- Si(110), with one F on each top Si atom, etch step (*Si)SiF3 + HF(g) → *SiH + SiF4(g) (HF breaking the last Si-Si back bond; once the site has reacted with 2 F2), 1.25 nm² cell: transition-state theory on rev-vdW-DF2//r2SCAN+rVV10 (remark: r2SCAN+rVV10 missed its lab check on barriers; a higher saddle may lie on the way; a lower path may exist) log10 of the forward rate per vacant site (s⁻¹) from the gas at a reactant partial pressure of 1 Torr and 25 °C -23.5, log10 of the forward rate per vacant site (s⁻¹) from the gas at a reactant partial pressure of 1 Torr and 250 °C -12.4, log10 of the forward rate per vacant site (s⁻¹) from the gas at a reactant partial pressure of 1 Torr and 600 °C -6.4, log10(k/s⁻¹) for barrier crossing from the adsorbed state at 25 °C -17.3, log10(k/s⁻¹) for barrier crossing from the adsorbed state at 250 °C -5.0
- a-SiO2 (1.4 free OH nm⁻²), etch step (*O)3SiF + HF(g) → (*O)2SiF2 + *OH (HF breaking the Si-O back bond), Si site, starting coordination 1 F (1.58 Å) + 3 O (1.62, 1.64, 1.66 Å), rupture of the 1.66 Å bond, lateral cell area 1.45 nm²: transition-state theory on HSE06-D3(BJ)//r2SCAN+rVV10 (remark: r2SCAN+rVV10 missed its lab check on barriers; one patch of a glass that a learned potential made; one site of one small amorphous model; the surface is metastable, as it has a lower form) log10 of the forward rate per vacant site (s⁻¹) from the gas at a reactant partial pressure of 1 Torr and 25 °C -5.1, log10 of the forward rate per vacant site (s⁻¹) from the gas at a reactant partial pressure of 1 Torr and 250 °C -1.9, log10 of the forward rate per vacant site (s⁻¹) from the gas at a reactant partial pressure of 1 Torr and 600 °C -0.1, log10(k/s⁻¹) for barrier crossing from the adsorbed state at 25 °C -1.5, log10(k/s⁻¹) for barrier crossing from the adsorbed state at 250 °C 4.3, log10(k/s⁻¹) for barrier crossing from the adsorbed state at 600 °C 7.3